Simulation summary

Au3RbS2 in C2/m, -1.5% [010] uniaxial strain | r²SCAN | longest distance from S to its first shell of neighbours 2.319 Å | mean transverse strain 0.189 %
ZnMn2S3 in Immm, +1.5% [001] uniaxial strain | GGA-PBEsol (remark: not the ground state) | longest distance from S to its first shell of neighbours 2.514 Å | mean transverse strain -0.322 %
Pb6S5Se in C2/m, biaxial ε∥ = -1.5%, (100) plane | GGA-PBEsol | longest distance from S to its first shell of neighbours 2.974 Å | strain normal to the (100) plane 1.178 %
WTi3S3Se5 in Pm, +0.75% biaxial strain in the (001) plane | PBE+D3(BJ) | longest distance from S to its first shell of neighbours 2.463 Å | strain normal to the (001) plane -0.429 %
HfSSe in P2/m, -1% [001] uniaxial strain | PBE+D3(BJ) | longest distance from S to its first shell of neighbours 2.543 Å | mean transverse strain 0.170 %
TaBiS2Se2 in Cm, -3% [010] uniaxial strain | PBE+D3(BJ) | longest distance from S to its first shell of neighbours 2.813 Å | mean transverse strain 0.891 %
ordered ZnS0.875Se0.125 in Pm, +1.5% [010] uniaxial strain | GGA-PBE | longest distance from S to its first shell of neighbours 2.382 Å | mean transverse strain -0.415 %
PtCrS4 in P2/m, +1.5% [001] uniaxial strain | rev-vdW-DF2 | longest distance from S to its first shell of neighbours 2.417 Å | mean transverse strain -0.484 %
In2SeS in Pm, -2.4% biaxial strain in the (001) plane | PBE+D3(BJ) | longest distance from S to its first shell of neighbours 2.532 Å | strain normal to the (001) plane 1.806 %
Pb4SSeTe2 in C2/m, +1.5% uniaxial strain along [100] | DFT-LDA | longest distance from S to its first shell of neighbours 2.967 Å | mean transverse strain -0.511 %
ZrS2 (zirconium disulfide) in P2_1/c, biaxial ε∥ = +0.8%, (010) plane | GGA-PBEsol | longest distance from S to its first shell of neighbours 2.661 Å | strain normal to the (010) plane -0.624 %
ordered W0.25Mo0.75S1.25Se0.75 in Cm, biaxial ε∥ = -0.75%, (100) plane | PBE+D3(BJ) | longest distance from S to its first shell of neighbours 2.408 Å | strain normal to the (100) plane 0.277 %